DFT results

Crystal & Symmetry & Theory & Result \\
\hline
Pt$_{4}$Si$_{3}$Ge$_{5}$ & P$\bar{4}$3m & optB88-vdW & E$_{form}$ -0.24 eV atom⁻¹ \\
Ta$_{2}$RuNi & P4/mmm & r2SCAN+rVV10 & cell volume per atom 14.8 A^3/atom \\